| crystal | system | method | remark | Morse-estimated fundamental ν01 [1/cm] |
|---|---|---|---|---|
| α-cristobalite SiO2(101) surface with 4.9 single silanol groups per nm² | band of the O-H stretch of weakly hydrogen-bonded OH bonded to Si (one mode per cell) at the reacting site before the step O-MoCl4* + SiH4 → O-MoHCl3* + SiH3Cl (earlier: MoCl5 binds at O-H and loses Cl as HCl), cell area 1.6 nm² | r2SCAN+rVV10 | such values missed their lab check in r2SCAN+rVV10; rough for a hydrogen-bonded group | 3467 |